am-InGaZnO4, O atom (neighbours Ga at 1.80 Å (which has 4 O), Zn at 1.86 Å (4 O), In at 2.18 Å (6 O); 2.37 Å from the defect) at interstitial H (charge 0; as H on metal; nearest metals Zn at 1.9 Å, In at 2.7 Å, Ga at 2.9 Å, Ga at 3.2 Å and In at 3.2 Å) by HSE06 on r2SCAN geometries (remark: a learned potential made the glass; the structure isn't a minimum in HSE06; this form is never the stable one in HSE06) -> site-projected s spin magnetisation (PAW sphere) 0.005 electrons, atomic p spin population (PAW sphere) 0.117 electrons